Computed values

- tetragonal ZnPtRhV in P4mm, #99: r²SCAN nearest-neighbour V–Rh distance 2.57 Å, nearest-neighbour Rh–Zn distance 2.65 Å, nearest-neighbour Pt–Zn distance 2.69 Å
- V2CoPt9 in P4/mmm: r²SCAN nearest-neighbour V–Pt distance 2.69 Å, nearest-neighbour Co–Pt distance 2.74 Å, NN Pt–Pt separation 2.74 Å
- Ba16Rh3Au5 in Cm: r²SCAN nearest-neighbour Ba–Rh distance 3.03 Å, nearest-neighbour Ba–Au distance 3.22 Å
- Ca2RhRuO6 in P21/c: r²SCAN nearest-neighbour Ru–O distance 1.96 Å, nearest-neighbour Rh–O distance 2.03 Å, nearest-neighbour Ca–O distance 2.28 Å
- monoclinic InLiK2Br6 in P2_1/c, #14: r2SCAN+rVV10 nearest-neighbour In–Br distance 2.68 Å, nearest-neighbour Li–Br distance 2.72 Å, nearest-neighbour K–Br distance 3.25 Å
- monoclinic Sc2Y5La5 in C2/m, #12: r²SCAN nearest-neighbour La–Y distance 3.50 Å, nearest-neighbour Y–Sc distance 3.50 Å, NN La–La separation 3.54 Å
- orthorhombic NpCl3 in Cmcm, #63: r2SCAN+rVV10 nearest-neighbour Np–Cl distance 2.78 Å
- tetragonal In2Pd9Hf in P4/mmm, #123: r²SCAN nearest-neighbour Hf–Pd distance 2.79 Å, NN Pd–Pd separation 2.79 Å, nearest-neighbour Pd–In distance 2.81 Å